Calculated properties

Task: estimate the r2SCAN+rVV10 result for the reaction Si-O + HCl → Si-Cl + H-O of one molecule with one Si-O bond in x = 1.75 composition of a-SiOₓ modeled by Si40O70 (at one 1.62 Å bond picked as typical, with the attacked Si bonded to 3 O and 1 Si, and the leaving O to 2 Si at an angle of 156° to the bond, with the molecule beside it, before it reacts) (remark: the glass is a bond-switching model).
Answer: distance from the attacked Si to the leaving O 1.62 Å, distance from the attacked Si to the molecule's Cl 3.53 Å, distance from the molecule's Cl to the transferred H 1.28 Å and distance from the leaving O to the transferred H 2.52 Å

Q: What does r2SCAN+rVV10 give for the reaction Si-O + NH3 → Si-NH2 + H-O of one molecule with one Si-O bond in borosilicate glass (Si30B8O72 model, Si:B = 15:4) (at one 1.63 Å bond picked for a low transition state and for a low product, with the attacked Si bonded to 4 O, and the leaving O to 1 B and 1 Si at an angle of 137° to the bond, with the molecule beside it, before it reacts) (remark: the glass is a bond-switching model)?
A: The distance from the attacked Si to the leaving O is 1.74 Å, the distance from the attacked Si to the molecule's N is 1.92 Å, the distance from the molecule's N to the transferred H is 1.02 Å and the distance from the leaving O to the transferred H is 2.31 Å.

Q: What does r2SCAN+rVV10 give for the reaction Si-O + HCl → Si-Cl + H-O of one molecule with one Si-O bond in normal-density amorphous SiO2 generated by bond switching (in the reactant complex for cleavage of one typical Si–O bond (length 1.61 Å, Si–O–Si angle 146°, Si center bound to 4 O, departing O to 2 Si)) (remark: the glass is a bond-switching model)?
A: The distance from the attacked Si to the leaving O is 1.60 Å, the distance from the attacked Si to the molecule's Cl is 3.16 Å, the distance from the molecule's Cl to the transferred H is 1.28 Å and the distance from the leaving O to the transferred H is 3.85 Å.

Q: What does r2SCAN+rVV10 give for the reaction Si-O + HBr → Si-Br + H-O of one molecule with one Si-O bond in low-k organosilicate glass (SiCOH) with a 1:3 CH3:Si ratio (Si30C10O55H30 supercell) (in the activated complex for reaction at Si in 4-fold O coordination, cleaving a typical 1.62 Å bond to O that links 2 Si at an angle of 137°) (remark: the glass is a bond-switching model; the attacked bond doesn't fully break)?
A: The distance from the attacked Si to the leaving O is 1.98 Å, the distance from the attacked Si to the molecule's Br is 2.37 Å, the distance from the molecule's Br to the transferred H is 2.69 Å and the distance from the leaving O to the transferred H is 0.97 Å.

Task: estimate the r2SCAN+rVV10 result for the reaction Si-O + H2S → Si-SH + H-O of one molecule with one Si-O bond in H-free amorphous silicon oxycarbide with 9 at.% C (Si42C10O64 model) (at one 1.67 Å bond picked for a low transition state and for a low product, with the attacked Si bonded to 4 O, and the leaving O to 2 Si at an angle of 133° to the bond, with the molecule beside it, before it reacts) (remark: the glass is a bond-switching model).
Answer: distance from the attacked Si to the leaving O 1.67 Å, distance from the attacked Si to the molecule's S 4.29 Å, distance from the molecule's S to the transferred H 1.34 Å and distance from the leaving O to the transferred H 3.02 Å